HSE06 on r2SCAN geometries run on non-crystalline Ga-Zn oxide of metal composition Ga:Zn = 2:1, Ga atom (with a share of the trapped electrons; neighbours O at 1.84, 1.91 and 2.28 Å; nearest metal Zn at 2.36 Å; 3.2 Å from the defect) at interstitial H (charge -1; as a hydroxyl; nearest metals Ga at 2.4 Å, Zn at 2.5 Å, Zn at 2.6 Å, Zn at 2.6 Å and Ga at 2.7 Å) (remark: such values missed their lab check; a learned potential made the glass; metals trap two of the electrons; includes a lasting rearrangement of the glass) finished: quadrupole coupling C_Q of ⁷¹Ga = 44.2 MHz, field-gradient asymmetry η = 0.85